DFT results

ilmenite ZnSnO3 by WC => volume 11.6 Å³ per atom
IF (space group P21/c) by rVV10 => volume 25.1 Å³ per atom